Simulation summary

With LAK on r2SCAN geometries, we obtain for an In atom (bonded to 6 O; 3.40 Å from the defect) at interstitial H (charge -1; as H on metal; nearest metals In at 1.8 Å, In at 2.0 Å, In at 3.3 Å, Zn at 3.4 Å and Ga at 3.4 Å) in low-density amorphous structure of InGaZnO₄ at 5.53 grams per cubic centimetre (remark: such values missed their lab check, which had only other elements; a learned potential made the glass; usually not the lowest form at this charge; the sign means little, as η is near 1) a C_Q (e²qQ/h) of ¹¹⁵In of 196 MHz.